Computed values

compound, symmetry, observed, theory, formation energy [eV/atom]
V2W3O12, Pbcn, -, r2SCAN+U, -2.3
trigonal NaLi₃CaC₁₈As, P3m1, -, DFT (r2SCAN), -0.2
ZnSn2Cl6, P1, -, DFT (r2SCAN), -1.2
tetragonal NbO₂, I4₁/amd, NbO2 (I41/a): formation enthalpy = -190 kcal/mol (298 K), DFT (r2SCAN), -2.7
rhombohedral La₃Ag, R3̄c, -, r2SCAN+rVV10, -0.1
PaFe4P12, Im-3, -, DFT (r2SCAN), -0.6
hexagonal Fe₆Si₂B, P6̄2m, -, DFT (r2SCAN), -0.3
rhombohedral Co₄RuBe₂₀Al₄Si, R3m, -, DFT (r2SCAN), -0.3
monoclinic Ba₃Y₂Cu₂PtO₁₀, C2/m, -, r2SCAN+U, -2.5
tetragonal HgSi₂O₅, P4/ncc, -, DFT (r2SCAN), -2.3
hexagonal Tl₃VO₄, P6₃, -, r2SCAN+rVV10, -1.7
rhombohedral AlS, R3̄m, -, HSE06+D3, -1.0
monoclinic TlBa₂PbO₆, C2/m, -, DFT (r2SCAN), -1.7
tetragonal LiCdAl₃Sb₄, P4̄2m, -, r2SCAN+rVV10, -0.3
orthorhombic Y₂Au₆Cd, Fmmm, -, DFT (r2SCAN), -0.7
trigonal KZr₂Ni₂Bi₃, P3̄m1, -, DFT (r2SCAN), -0.5
rhombohedral Ta₃Ru₂, R3̄m, -, DFT (r2SCAN), -0.3
Tb2Co2GeC, Immm, -, DFT (r2SCAN), -0.5
Cs4Sr4(AsO3)3(BO3), R3, -, DFT (r2SCAN), -2.3
monoclinic Ba₂Pt₅Au, P2/m, -, DFT (r2SCAN), -0.7
tetragonal Ta₂Tc₅Ge₂, I4/mmm, -, DFT (r2SCAN), -0.3
rhombohedral BiMgCdAlTe₂, R3m, -, r2SCAN+rVV10, -0.5
monoclinic Te₂O₅, P2₁, -, HSE06+D3, -0.9
cubic AgCd₄P₁₁, F4̄3m, -, DFT (r2SCAN), 0.0